Calculated properties

[PBEsol] orthorhombic PtGe₂ in Pnnm, Ag replacing Pt, 1 in 8: DOS within ~0.4 eV of EF = 0.341 states/eV per atom
[r2SCAN] monoclinic Co₅Ru₄NbTa₂ in Pm, neutral vacancy on the Ta sublattice (next to 6 Co and 6 Ru), 24-atom cell, from the pure elements: defect formation enthalpy ΔHf = 4.55 eV
[PET-OMat-S (machine-learned potential)] orthorhombic CuPdLa₂ in Amm2: mean atomic volume = 25.7 Å³/atom
[r²SCANh+SOC] orthorhombic AuKRbP in Ama2: calculated maximum gap around the Fermi energy = 1.539 eV, calculated highest occupied to lowest unoccupied eigenvalue gap = 1.539 eV
[MACE-MPA-0 (machine-learned potential)] hexagonal Ga₂PdPtZr₂ in P6̄m2: VRH shear modulus G = 50.92 GPa, VRH Young's modulus = 135.3 GPa, elastic stiffness constant C11 = 247.7 GPa, elastic stiffness constant C12 = 126.7 GPa, elastic stiffness constant C13 = 88.53 GPa, elastic stiffness constant C33 = 145.1 GPa
[LDA] orthorhombic Ag₂PO₄(001) surface in Fddd, 14.8 Å film: DOS within ~0.2 eV of EF = 0.471 states/eV per atom
[PET-MAD-S 1.6 (machine-learned potential)] CaPdPtGe2 in P4/nmm: mean atomic volume = 18.9 Å³/atom
[HSE06] tetragonal V₅Cs₂O₁₃ in I4mm: lattice parameter a = 7.880 angstrom, unit-cell parameter c = 12.30 angstrom [experiment: a = 7.762, c = 11.74 Å (tetragonal, X-ray diffraction)]